Computed values

DFT (PBEsol) run on MnZr2Hf6 in P-62m, yttrium at the zirconium position, substitution level 1/6 finished: substitution energy E_sub = 0.55 eV
hybrid DFT (HSE06) run on Hg3CdSTe3 in Amm2, silver at the cadmium position, substitution level 1/4 finished: substitution energy E_sub = 1.33 eV
mBEEF run on In3ZrSc12 in P4/mmm, tin at the indium position (site 2 of 2), substitution level 1/6 (remark: doubtful: it includes the strain energy of another functional's geometry) finished: substitution energy E_sub = -0.40 eV
DFT (r2SCAN) run on In5CoSc in P4/mmm, iron at the cobalt position, substitution level 1/4 (remark: doubtful) finished: substitution energy E_sub = 0.46 eV
DFT (LDA) run on Ag3SiTe4 in I-42m, aluminum at the silicon position, substitution level 1/5 (remark: doubtful: it includes the strain energy of another functional's geometry) finished: substitution energy E_sub = -0.85 eV
DFT (PBEsol) run on CsCl-type AlPd, cobalt at the aluminum position, substitution level 1/16 (remark: doubtful) finished: substitution energy E_sub = 1.77 eV
DFT (r2SCAN) run on antiferrodistortive strontium titanium oxide, scandium at the titanium position, substitution level 1/8 finished: substitution energy E_sub = 1.94 eV
MACE-MPA-0 (machine-learned potential) run on Zn3Mg2S4Se in I-4m2, phosphorus at the sulfur position (next to 4 Zn), substitution level 1/12 finished: substitution energy E_sub = 1.62 eV
optPBE-vdW run on scheelite-type calcium molybdate, titanium at the calcium position, substitution level 1/4 finished: substitution energy E_sub = 3.26 eV
MACE-MPA-0 (machine-learned potential) run on TiTa2C2 in C2/c, B substituting for C, 1 in 12 finished: substitution energy E_sub = 0.78 eV
r2SCAN+rVV10 run on ScYN2 in P2/m, oxygen at the nitrogen position (site 2 of 4), substitution level 1/12 finished: substitution energy E_sub = -3.18 eV
DFT (r2SCAN) run on Tb2Ba3O5Cl2 in I4/mmm, bromine at the chlorine position, substitution level 1/4 (remark: doubtful) finished: substitution energy E_sub = 0.44 eV